Computed values

ωB97M-V//ωB97X-D3(BJ) predicts that gaseous SiH3(OPh) (name: (phenoxy)silane) (remark: the ion is at best metastable) has a root-mean-square radius of the excess electron's orbital at the optimized anion geometry of 2.0 Å.
ωB97M-V//ωB97X-D3(BJ) gives gaseous MnI(CO)3 (name: tricarbonyliodomanganese) a root-mean-square radius of the excess electron's orbital at the optimized anion geometry of 1.6 Å.
ωB97M-V//ωB97X-D3(BJ) gives gaseous MnI(CO)4 (name: tetracarbonyliodomanganese) a root-mean-square radius of the excess electron's orbital at the optimized anion geometry of 1.8 Å.
ωB97M-V//ωB97X-D3(BJ) predicts that gaseous IrBr(CO)2 (name: bromodicarbonyliridium) has a root-mean-square radius of the excess electron's orbital at the optimized anion geometry of 2.0 Å.
ωB97M-V//ωB97X-D3(BJ) gives gaseous Si(O)MeCl (name: chloro(methyl)oxosilicon) a root-mean-square radius of the excess electron's orbital at the optimized anion geometry of 1.9 Å.
ωB97M-V//ωB97X-D3(BJ) gives gaseous GaMe(nPr) (name: methyl(propyl)gallium) a root-mean-square radius of the excess electron's orbital at the optimized anion geometry of 2.2 Å.
ωB97M-V//ωB97X-D3(BJ) predicts that gaseous Si(O)MeF (name: fluoro(methyl)oxosilicon) has a root-mean-square radius of the excess electron's orbital at the optimized anion geometry of 1.9 Å.
ωB97M-V//ωB97X-D3(BJ) gives gaseous GaMe2(SH) (name: dimethyl(sulfanyl)gallium) a root-mean-square radius of the excess electron's orbital at the optimized anion geometry of 2.3 Å.
ωB97M-V//ωB97X-D3(BJ) gives gaseous IrI(CO)2 (name: dicarbonyliodoiridium) a root-mean-square radius of the excess electron's orbital at the optimized anion geometry of 2.1 Å.
ωB97M-V//ωB97X-D3(BJ) predicts that gaseous Sn(NMe2)4 (name: tetrakis(dimethylamido)tin (TDMASn)) has a root-mean-square radius of the excess electron's orbital at the optimized anion geometry of 2.2 Å.
ωB97M-V//ωB97X-D3(BJ) predicts that gaseous SiF2BrI (name: bromodifluoroiodosilane) has a root-mean-square radius of the excess electron's orbital at the optimized anion geometry of 2.4 Å.
ωB97M-V//ωB97X-D3(BJ) gives gaseous GaEt2Cl (name: chlorodiethylgallium) a root-mean-square radius of the excess electron's orbital at the optimized anion geometry of 2.1 Å.